Simulation summary

Crystal  Space group  Theory  Remark  Energy of formation [eV/atom]
SnPt3S4Se4  P3m1, no. 156  HSE06+D3(BJ)  doubtful: it includes the strain energy of another functional's geometry  -0.48
Cs3RbO2  P-4m2  HSE  doubtful  -0.82
Cd2GeSe4  Aem2  rev-vdW-DF2  doubtful: it includes the strain energy of another functional's geometry  -0.37
Ga3B3As4Sb2  P3m1, no. 156  r²SCAN  -  -0.02